First-principles data

At the r2SCAN+rVV10 level, a top Al atom (originally bonded to 3 O) carrying 3 CF3COO (the surface has 3 H on its O atoms) on bare amorphous Al₂O₃ surface (1.11 nm² surface cell) (remark: crowded by its periodic images; one patch of a glass that a learned potential made) shows a net Bader charge on the Al atom of 2.61 e, a total Bader charge of the ligands of -2.69 e, an outward atomic displacement of Al of 0.86 angstrom, a shortest Al–surface bond length of 1.86 angstrom and a number of bonds still linking the Al atom to the surface of 3.